Computed values

Task: estimate the HSE06 result for rhombohedral RbBa2Ni2F9 (R3m).
Answer: theoretical band gap 6.4 eV

Task: estimate the r2SCAN result for monoclinic MnPdTiSe4 (Cm).
Answer: elastic constant (C11) 89.5 GPa, elastic constant (C12) 38.2 GPa, elastic constant (C13) 42.1 GPa, elastic constant (C22) 111 GPa, elastic constant (C23) 41.0 GPa and elastic constant (C33) 107 GPa

Q: What does r2SCAN give for monoclinic LaY2Co2 (C2/c)?
A: The elastic constant (C44) is 18.6 GPa, the elastic constant (C55) is 14.7 GPa, the elastic constant (C66) is 33.8 GPa, the elastic constant (C15) is -6.1 GPa, the elastic constant (C25) is -4.6 GPa and the elastic constant (C35) is 2.5 GPa.

Task: estimate the r²SCAN+rVV10 result for orthorhombic AgBi2InSe5 (Cmc2_1).
Answer: electron density of states mass 1.1 m_e, effective density of conduction states at 300 K 3e+19 per cm³, distance to the next conduction band 0.02 eV, hole mass 0.82 m_e, hole density of states mass 1.3 m_e and effective density of valence states at 300 K 3.6e+19 per cm³

Task: estimate the r2SCAN result for tetragonal W6MoCr (P4/mmm).
Answer: interband ε2 (3 eV) 23 and interband ε2 (5 eV) 23

Task: estimate the r²SCAN+U result for triclinic FeSb4O12 (P1).
Answer: bulk modulus 118 GPa

Task: estimate the r2SCAN result for hexagonal FrIrO3 (P6_3/mmc).
Answer: plasma frequency 2.62 eV, rms Fermi velocity 3.26 ×10⁵ m/s, resistivity times mean free path 23.6 ×10⁻¹⁶ Ω m², lowest plasma frequency 0.41 eV, highest plasma frequency 4.51 eV and resistivity times mean free path along best axis 8.03 ×10⁻¹⁶ Ω m²

Task: estimate the r2SCAN result for orthorhombic Tl2Cu2SnS4 (Ibam).
Answer: electron mass (along b) 0.26 m_e, electron mass (along c) 0.38 m_e and electron mass (along a) 0.69 m_e